Calculated properties

Compound  Space group  System  Functional  Remark  Result
hexagonal NbN (niobium nitride)  No. 187  Hf diffusion via vacancies, on Nb's site, paired with a vacancy of Nb  DFT-r2SCAN  not checked against measurements  vacancy–solute binding energy, positive for attraction 0.38 eV
monoclinic hafnia  No. 14  complex of a native O interstitial and a Nb substitutional on Hf, charge 0, spin 1/2, about C1 symmetry, nucleus: O with 3 Hf at 2.05 to 2.10 Å, 4.4 Å from the atom with the most spin  DD-PBE0 on HSE06 geometries  this charge is never the stable one; the sign means little, as η is near 1  ¹⁷O nuclear quadrupole coupling e²Qq/h -0.84 MHz
pre-reaction complex of the gas-phase protolysis WO₂Cl₂ + PH₃ → WO₂(PH₂)Cl + HCl  -  singlet  r2SCAN-D4//ωB97X-D3(BJ)  not checked against measurements  H_rel (298 K, separated reactants as zero) -29.5 kJ mol⁻¹
interfacial Sc in the Mo(110)/Al₂O₃(0001) coincidence interface (alpha polymorph of Al₂O₃, Al-terminated)  -  one solute atom per 0.77 nm², matched at 11:4 surface cells, rotated by 7.1°, Al2O3 strained by 2.4% and -3.9%  DFT-PBEsol  the same calculation in r2SCAN missed its lab check; an idealized interface, with no sites tried inside the Al2O3; the cell's two interfaces act on each other across the thin layer  change in ideal work of separation per segregant atom, Rice-Wang thermodynamic model, segregant on the Mo fracture surface (negative if embrittling) 0.81 eV
hexagonal AlCTa₂  No. 194  Ti diffusion via vacancies, starting from Ti on Al's site and a vacancy of Al, whose lowest pair has Ti moved to Ta's site  optB86b-vdW on r2SCAN geometries  not checked against measurements; the host rearranges differently round the pair and the lone vacancy  vacancy–solute binding energy, positive for attraction 0.16 eV
H-terminated Si(100)-(2×1) with one H per dimer atom  -  reaction Si-H* + Fe(iPr-amd)2 → Si-Fe(iPr-amd)* + HiPr-amd (ligand exchange on a hydrogen-ended surface; iPr-amd = N,N'-diisopropylacetamidinato), 1.18 nm² cell  HSE06-D3(BJ)//r2SCAN+rVV10  not checked against measurements; crowded by its periodic images  surface reaction barrier from the adsorbed reactant, E_act 0.73 eV; transition-state energy relative to the separated reactants -0.38 eV; E_a,rev (from adsorbed products) 0.92 eV
single Ti adatom on α-cristobalite SiO2(101) with 2.4 OSiMe3 and 2.4 OH per nm²  -  unreacted with the surface  rev-vdW-DF2  the same calculation in r2SCAN+rVV10 missed its lab check; may include a change of the surface itself; an atom lies within the surface  E_bind vs. free atom (> 0 if bound) 0.86 eV
indium zinc oxide (amorphous, 1 In per 2 Zn)  -  Zn atom (bonded to 5 O; to 4 O without the defect; 2.80 Å from the defect) at an O vacancy (charge +2; the missing O was bonded to 2 In and 2 Zn; nearest metals In at 2.4 Å, In at 2.4 Å, Zn at 2.5 Å, Zn at 2.5 Å and Zn at 2.8 Å)  DFT-r2SCAN  such values missed their lab check; a learned potential made the glass; includes a lasting rearrangement of the glass  ⁶⁷Zn quadrupole coupling C_Q (eQV_zz/h) -19.2 MHz; electric field gradient asymmetry parameter 0.25
a-InGaZnO (In:Ga:Zn = 2:3:1)  -  O atom (neighbours Zn at 1.92 Å (which has 4 O), Ga at 1.92 Å (4 O), Ga at 1.97 Å (5 O), In at 2.28 Å (6 O)), defect-free, quenched sample 6, 1 eV broadening, energy scale calibrated to ZnO's measured peak  LAK with a full core hole on r2SCAN geometries  not checked against measurements; a learned potential made the glass  σ_peak (O K-edge absorption, 1st of 2 peaks) 1.44 Mb; O K-edge XANES peak height (absolute cross section, 2nd of 2 peaks) 0.57 Mb
rhombohedral BTO  No. 160  Nb substitutional on Ba  r2SCAN with HSE06 band edges  a further charge may be stable  most positive stable charge state 3 e
homogeneous gas reaction WBr₅ + GeH₃ → WBr₄ + GeH₃Br (abstraction route)  -  -  ωB97X-D3(BJ)  -  S(products) − S(reactants) at 298 K and 1 bar -3.3 J/(mol K); ZPE correction to ΔH_rxn 7.7 kJ mol⁻¹
the second transition state in the aqueous cleavage of the Si-O bond of Si(CH3)2(OH)-OH (a cluster model of a low-k organosilicate) by acid hydrolysis with H3O⁺  -  3 further explicit waters, etchant at 1 mol/L, associative path; at this point: Si-O breaks and H transfer  B3LYP-D4/C-PCM  -  length of the Si–O bond to the leaving group 2.377 Å; magnitude of the unstable-mode frequency 105 1/cm
Si₂H₆ on NiSi(111) with mixed Ni/Si termination and a dmap precoverage of 1.9 per nm²  -  1.54 nm² cell, dmap: 1-dimethylamino-2-propoxide  r2SCAN+rVV10//rev-vdW-DF2  the layer has a lower arrangement that the search missed; a rough estimate, and no saddle  adlayer penetration energy, referenced to the gas-phase molecule 0.54 eV
AlH(C₂H₅)₂ + SiH₄ → AlH₂(C₂H₅) + SiH₃CH₂CH₃ (gas-phase ligand exchange)  -  -  r2SCAN-D4//ωB97X-D3(BJ)  not checked against measurements  enthalpy of activation at 298 K (singlet pathway, from separated reactants) 70.3 kJ mol⁻¹
F-doped 2H-MoTe₂ (P63/mmc) with 1% of Te sites substituted (2.6×10²⁰ cm⁻³)  -  bulk layered crystal, periodic array of neutral dopants, at the undoped r2SCAN+rVV10 lattice, site symmetry m, no spin-orbit coupling  r2SCAN on r2SCAN+rVV10 geometries  not checked against measurements; another form is close in energy, and other methods may prefer it  calculated center of gravity of the majority-spin in-gap impurity band relative to the valence-band maximum 0.24 eV; calculated E_min − E_VBM for the majority-spin impurity band in the gap 0.24 eV; calculated upper edge of the majority-spin impurity band in the gap, measured from the valence band maximum 0.24 eV; occupation of the spin-up (majority) impurity band in the bandgap 100 %; proportion of the impurity-induced majority-spin gap states residing on fluorine 4 %; proportion of the impurity-induced majority-spin gap states on the fluorine atom's nearest neighbours 52 %
Sc-for-Ti substitution at the (100) 180° domain wall of tetragonal BaTiO₃  -  with a and b clamped to SrTiO3, charge -1, defect at (0.5, 0.5, 0.5) of the non-polar parent's cell, one defect per 65 Å² of wall, wall moving held flat  r2SCAN on r2SCAN+rVV10 geometries  not checked against measurements  DW migration barrier, defect-free, same wall area 0.337 eV